DFT results

crystal & space group & case & method & remark & static dielectric constant \\
\hline
ordered Ge$_{0.5}$Si$_{0.5}$O$_{2}$ & Cmmm, #65 & with the lattice vectors of SnSiO$_{4}$ & PBEsol & doubtful & 25.1 \\
ordered Sn$_{0.5}$Si$_{0.5}$O$_{2}$ & Cmmm, #65 & under biaxial strain of -3% in the (001) plane & PBE & - & 15.3 \\